First-principles data

Crystal; Space group; Functional; Result
FePt₅I₁₂; I-4m2, #119; r²SCAN+rVV10; "G 8 GPa; E-modulus 21 GPa"
willemite (zinc silicate); -; NEVPT2; "E(⁴T_1(F)) of Co²⁺ 0.94 eV; Co²⁺ ⁴T_1(P) band position 2.53 eV"